Computed values

| Compound | Symmetry | System | Theory | Result |
|---|---|---|---|---|
| MnP-type palladium monogermanide | No. 62 | neutral palladium vacancy (VPd), 32-atom cell | DFT-PBEsol | mean outward displacement of first-shell atoms from the defect site -0.070 Å; largest host-atom relaxation distance 0.175 Å |
| Al2AsGaP2 | No. 156 | (11-20) surface, 3.9 Å film | PET-OMat-S+D3(BJ) (machine-learned potential) | specific surface energy 0.9 J m-2 |